Calculations on SnTi2Ca2O8 (space group C2/m) with DFT (r2SCAN) yield a calculated bandgap energy of 3.44 eV.

Calculations on the point defect Si_Ge (site 3 of 5) in SnGe11 (space group P31m) (on 1 of 66 sublattice sites) with SevenNet-0 (machine-learned potential) yield a substitution energy of 0.03 eV.

Calculations on Cd2ZnS3 (space group Pmn21) with r2SCAN+D4 yield a volume of 23.0 Å^3/atom.

Calculations on Br substituting for S (next to 1 Ga and 2 In) in InGaS2Se (space group Cm) (1 in 12) with SevenNet-0+D3(BJ) (machine-learned potential) yield a substitution energy of 0.03 eV.